Computed values

Compound  Symmetry  System  Theory  Lattice constant c [Å]  Density [g/cm³]  Mean distance to the nearest neighbour [Å]  Shortest distance from Te to its first shell of neighbours [Å]  Longest distance from Te to its first shell of neighbours [Å]  Strain normal to the (11-20) plane [%]
AgBiSeTe  R3m, No. 160  +2.4% isotropic strain within the (11-20) plane  PBEsol  19.50  6.700  2.773  2.797  2.844  -2.636